First-principles data

Formula  Space group  Case  Theory  Remark  Result
4H-carborundum  P6_3mc  V_{Si}-H_{i} associate, 4H polytype, charge 0, spin 3/2, on the hexagonal site of Si, about C3v symmetry, nucleus: Si with 4 C at 1.84 to 1.89 Å, 1.84 Å from the atom with the most spin, mean of 6 alike  HSE06  a state with opposed spins is lower; not HSE06's ground state  net spin on the atom (in its Voronoi cell) 0.010 electrons; net s spin on the atom (in its PAW sphere) -0.004 electrons; net p spin on the atom (in its PAW sphere) -0.009 electrons; net d spin on the atom (in its PAW sphere) 0.012 electrons
diamond cubic elemental silicon  Fd-3m  Zn_{Si}-V_{Si} associate, charge -1, spin 1/2, about Cs symmetry, nucleus: Si with 3 Si at 2.36 to 2.41 Å and 1 Zn at 2.76 Å, 3.62 Å from the atom with the most spin, mean of 2 alike  PBEsol on HSE06 geometries  -  net spin on the atom (in its Voronoi cell) 0.039 electrons
β-trisilicon tetranitride  -  Ti_{Si}-H_{i} associate, charge 0, spin 1/2, about Cs symmetry, nucleus: Si with 4 N at 1.73 to 1.74 Å, 4.64 Å from the atom with the most spin  PBEsol on HSE06 geometries  -  net spin on the atom (in its Voronoi cell) 0.003 electrons
monoclinic hafnium(IV) oxide  -  Cu_{Hf}, charge -2, spin 1/2, about C1 symmetry, nucleus: Hf with 7 O at 1.99 to 2.27 Å, 3.73 Å from the atom with the most spin  r2SCAN on HSE06 geometries  -  net spin on the atom (in its Voronoi cell) 0.005 electrons
alpha-quartz silicon(IV) oxide  -  Ge_{Si}-V_{O} associate, charge -1, spin 1/2, about C1 symmetry, nucleus: Si with 3 O at 1.64 to 1.66 Å and 1 Ge at 2.62 Å, 2.62 Å from the atom with the most spin  r2SCAN on HSE06 geometries  a lower, rearranged state exists  net spin on the atom (in its Voronoi cell) 0.345 electrons
Si2N2O  Cmc21  vacancy of N, charge -2, spin 1/2, about C1 symmetry, nucleus: Si with 1 O at 1.63 Å and 3 N at 1.72 to 1.74 Å, 5.13 Å from the atom with the most spin  r2SCAN on HSE06 geometries  -  net spin on the atom (in its Voronoi cell) 0.011 electrons